Computed values

r²SCAN+rVV10 predicts that VAl in Cm has a near-Fermi-level density of states (DOS, window half-width ≈ 0.2 eV) of 0.715 states/eV per atom. HSE gives LaIr in Cmcm a near-Fermi-level density of states (DOS, window half-width ≈ 0.2 eV) of 0.172 states/eV per atom and an avg. Fermi velocity vF of 2.920 10⁵ m/s.